Computed values

With ωB97M(2)//PBE0-D3(BJ), we obtain for the gas-phase reaction La(SiMe3)Cl2 → LaCl2 + SiMe3 (remark: not checked against measurements) a ΔH_diss(298 K) of the bond of 228.0 kJ mol⁻¹.

With r2SCAN+rVV10//rev-vdW-DF2, we obtain for CCHCHC* dissociation to 2 CHC* on Ru(10-15) (remark: not checked against measurements) a surface reaction energy ΔE, each adsorbate in its own cell of -0.63 eV.

Calculations on the reaction C=C + H2O → C(OH)-CH of one molecule with one C=C bond in hydrogenated a-C containing 36 atom % H (C96H54 supercell) (at one 1.34 Å bond picked as typical, with the attacked C bonded to 1 H and 2 C, and the double bond's other C to 3 C at angles of 117° and 126° to the bond) with PBE0-D3(BJ) on r2SCAN+rVV10 geometries (remark: the same calculation in r2SCAN+rVV10 missed its lab check on reaction energies; the glass is a bond-switching model) yield an energy of reaction from the separated gas molecule and glass, negative when energetically favored of 0.81 eV.

With HSE06//r2SCAN+rVV10, we obtain for a rearranged form of amorphous Ta2O5 with OH (1.27 nm² surface cell) (remark: one patch of a glass that a learned potential made) an E_VBM − E_vac for the upper half of the slab of -7.77 eV and a LUMO energy of the top half of the slab with respect to the vacuum level of -2.76 eV.

Calculations on Cd on W's site in free-standing monolayer 2H-WSe2 with rev-vdW-DF2 (remark: such values missed their lab check) yield a (+/0) charge transition level above the VBM of 0.03 eV, a (+/0) charge transition level below the CBM of 1.57 eV, a (+1/0) transition level referenced to vacuum of -5.28 eV, a (0/-) charge transition level above the VBM of 0.88 eV, a (0/-) charge transition level below the CBM of 0.72 eV and a (0/-1) transition level referenced to vacuum of -4.43 eV.

With DFT-r2SCAN, we obtain for an O atom (bonded to 2 Ga and 1 Zn; 3.15 Å from the defect) at an O vacancy holding one H (charge +1; as H on metal; the missing O was bonded to 1 In, 2 Ga and 1 Zn; nearest metals Ga at 1.7 Å, In at 2.5 Å, Ga at 2.6 Å, Zn at 2.7 Å and Ga at 3.4 Å) in low-density amorphous InGaZnO4 (5.53 g/cm³) (remark: such values missed their lab check; a learned potential made the glass) a ¹⁷O quadrupole coupling constant (C_Q) of 5.14 MHz and an asymmetry ηQ of the quadrupole coupling tensor of 0.60.

With DFT-r2SCAN, we obtain for an interstitial Ru atom in borosilicate glass with a B:Si ratio of 4:15 (EF = (E_VBM + E_CBM)/2) (remark: not checked against measurements; the glass is a bond-switching model) a thermodynamically stable charge state of 1 e.

With r2SCAN ΔSCF on r2SCAN+rVV10 geometries, we obtain for an O atom (in HO2; bonded to O, and to 2 Hf of the surface) of reacted H2O2 (split into HO2 (on Hf) and H (on O)) on bare monoclinic HfO2(-111) (coverage 0.76 per nm²) (remark: its lab check passed, but had no case like this; other products may be lower) an initial-state O 1s chemical shift referenced to the substrate signal of 1.35 eV.